Computed values

1. amorphous HfO2 with 6.7 F per nm², reaction HfCl4 → HfCl3* + Cl* at a full inhibitor layer of aniline (bound by aniline → aniline*; 3.3 per nm²), less one molecule per cell,, 1.19 nm² cell: optB88-vdW//r²SCAN+rVV10 (remark: not checked against measurements; a lower path may exist; one patch of a glass that a learned potential made; the slab has a lower form; the top may be a constrained point on the way into the layer; the top of the way in, as none of the reaction's own was located) TS energy relative to separated reactants -0.78 eV, ETS(inhibited) − ETS(uninhibited), each at its best site 0.38 eV